When the (103) surface plane of bismuth zirconium oxide BiZr2O2 [I4/mmm] (top layer O, then Zr) is calculated with r2SCAN meta-GGA, the WF is 3.5 eV.
When the (0001) surface plane of gadolinium palladium antimonide GdPdSb [P6_3mc] (top layer a half-occupied layer of Gd, then Pd) is calculated with r2SCAN meta-GGA, the WF is 2.6 eV.
When a (100)-oriented L12 NbRu3 surface [Pm-3m] (top layer NbRu, then 2 Ru) is calculated with r2SCAN meta-GGA, the WF is 4.8 eV.
We ran r2SCAN meta-GGA on the (11-21) surface plane of titanium chromium arsenide TiCrAs [P-62m] (top layer CrAs, then Ti) and found that its WF is 4.2 eV.